Calculated properties

| compound | system | functional | remark | solute segregation energy, referenced to a substitutional site in bulk Mo (negative values favour segregation) [eV] |
|---|---|---|---|---|
| Mn at the Σ19 (116)[11̄0] STGB in bcc Mo | most stable interstitial site, one solute atom per 0.61 nm² | r2SCAN | this method missed its lab check | 0.04 |